First-principles data

diamond cubic silicon, interstitial Nb, most favourable atomic arrangement for each defect charge by DFT-HSE06 -> isotropic principal value of the elastic dipole (positive if it expands the crystal) (charge -1, Fermi level at the valence band top) 2.8 eV
reaction Ru(dmbd)* + O* → Ru* + CH3C(CH2)C(CH3)CH2O* on Ru(10-15), dmbd: 2,3-dimethylbutadiene by optB88-vdW//rev-vdW-DF2 (remark: this method puts whole depositions too far uphill) -> reaction energy (each species adsorbed separately) 0.98 eV
non-crystalline In–Ga–Zn oxide with [In]:[Ga]:[Zn] = 1:1:4, Ga atom (neighbours O at 1.86, 1.86 and 1.87 Å; H at 1.53 Å; nearest metal Zn at 2.88 Å; 1.53 Å from the defect) at interstitial H (charge -1; as H on metal; nearest metals Ga at 1.5 Å, Ga at 2.3 Å, Zn at 2.5 Å, Zn at 3.0 Å and Ga at 3.1 Å) by HSE06 ΔSCF on r2SCAN geometries (remark: not checked against measurements; a learned potential made the glass; usually not the lowest form at this charge; without the cell's charged background, about 0.2 eV higher per unit of positive charge) -> core-level Ga 2p binding-energy shift (relative to its element's mean in the defect-free film) -0.40 eV
OH-terminated amorphous HfO$_{2}$ (6.7 OH nm⁻²), reaction O-H* + Hf(MeCp)2Me(OMe) → O-Hf(MeCp)2Me* + MeOH (Hf(MeCp)2Me(OMe) = methoxo(methyl)bis(methylcyclopentadienyl)hafnium) at a full inhibitor layer of butylphosphonic acid (bound by BuPO3H2 + OH* → PC4H10O3* + H2O; 3.3 per nm²), supercell area of 1.19 nm² by ωB97M-V//r2SCAN+rVV10 (remark: not checked against measurements; a spectator ligand has slipped on or left its metal; one patch of a glass that a learned potential made) -> reaction energy (from the separated reactants to the adsorbed products) 2.10 eV, reaction energy (from the separated reactants to the separated products) 1.73 eV
solid Mo(C5H4tBu)2H2, crystalline molecular solid, P-1 symmetry, primitive-cell Z = 2 by rev-vdW-DF2 (remark: this method missed its lab check on differences between like compounds; this functional's sublimation energies depend on the pseudopotentials) -> static sublimation energy (no vibrations) 121.0 kJ/mol, sublimation enthalpy at 298 K (estimated as the static energy minus 2RT) 116.1 kJ/mol, energy to separate the crystal into unrelaxed molecules 123.1 kJ/mol, energy change of a free molecule on relaxing from its shape in the crystal -2.1 kJ/mol
B4 Al$_{0.67}$Sc$_{0.33}$N with 2.08% cation deficiency and 2.08% nitrogen deficiency in the form of charge-compensating vacancies, zero external stress, random alloy modelled by one Al$_{31}$Sc$_{16}$N$_{47}$ SQS by DFT-PBEsol (remark: the same calculation in r2SCAN+rVV10 missed its lab check) -> electromechanical coupling kt² 28.0 %
amorphous Si$_{3}$N$_{4}$ surface with 4.3 NH$_{2}$ nm⁻² and 4.3 NH nm⁻², (cyclopentadienyl)trimethoxohafnium adsorbed on a full inhibitor layer of acetylacetone (enol) (bound by Hacac + NH2* → C5H7O2* + NH3; 3.4 per nm²), supercell area of 1.16 nm² by transition-state theory on rev-vdW-DF2//r2SCAN+rVV10 (remark: not checked against measurements; one patch of a glass that a learned potential made; the slab has a lower form; with estimated vibrations) -> Arrhenius activation energy of molecular desorption (250 °C) 0.67 eV, log10 of the rate constant of molecular desorption in s⁻¹ (150 °C) 10.3, log10 of the rate constant of molecular desorption in s⁻¹ (250 °C) 11.9, log10 of the rate constant of molecular desorption in s⁻¹ (350 °C) 12.9
cubic indium oxide, substitutional Si impurity at the In site, charge +1, S6 symmetry, local vibrational mode: the 3rd highest of 3 found about its light atoms, mostly of atoms other than the defect's Si, 2-fold degenerate, in a phonon gap by PBEsol at r2SCAN's lattice (remark: its lab check passed, but had no case like this; further local modes may be missing; may lie within the host's longitudinal optical band) -> harmonic wavenumber 260 cm-1
amorphous Si4O5N2, reaction Si-N + NH3 → Si-NH2 + H-N of one molecule with one Si-N bond, mean over 3 typical bonds by r2SCAN on r2SCAN+rVV10 geometries (remark: barely checked against measurements; a learned potential made the glass; probably about 0.2 eV too low, to judge by coupled cluster on molecules; at some sites the attacked bond doesn't fully break; at some sites a higher saddle may lie on the way; at some sites it includes the molecule's move from another atom, where it may react more easily) -> activation barrier (from the molecule's lowest state beside the bond) 2.14 eV
SiI$_{3}$N(C(CH$_{3}$)(NCH$_{3}$))(CH$_{3}$)* → Me-amd* + SiI$_{3}$* on the Ru/Si-terminated (110) surface of CsCl-type RuSi, Me-amd: N,N'-dimethylacetamidinate by optB88-vdW//rev-vdW-DF2 (remark: not checked against measurements; a lower, chelated state may have been missed) -> reaction energy (each species adsorbed separately) -1.87 eV
CH$_{2}$C(C)NH$_{2}$* → CHC(C)NH$_{2}$* + H* on Co(0001) by harmonic transition-state theory on rev-vdW-DF2 (remark: this method missed its lab check on barriers) -> log10 of the forward rate constant in s⁻¹ (200 °C) 9.3, log10 of the forward rate constant in s⁻¹ (300 °C) 10.0, log10 of the forward rate constant in s⁻¹ (400 °C) 10.5, log10 of the backward rate constant in s⁻¹ (300 °C, per site at unit coverages) 8.1
non-crystalline In–Ga–Zn oxide with [In]:[Ga]:[Zn] = 1:4:1, O atom (bonded to 3 Ga; 2.49 Å from the defect) at an O vacancy holding two H (charge +2; as one H on metal and a hydroxyl; the missing O was bonded to 1 In and 2 Ga; nearest metals Ga at 1.6 Å, Ga at 2.0 Å, In at 2.6 Å, Ga at 3.2 Å and Ga at 3.3 Å) by HSE06 on r2SCAN geometries (remark: such values missed their lab check; a learned potential made the glass) -> quadrupole coupling C_Q of ¹⁷O 6.21 MHz